Simulation summary

## SiO2 (P6222)
DFT (r2SCAN) results
remark: doubtful: it includes the strain energy of another functional's geometry
total-energy difference E − E_C2/c: 6.39 meV per atom

## Hf2N2O (P21/m)
DFT (PBEsol) results
total-energy difference E − E_C2/c: 14.98 meV per atom

## Nb2O5 (P21/m)
MACE-MPA-0+D3(BJ) (machine-learned potential) results
total-energy difference E − E_C2/c: 53.81 meV per atom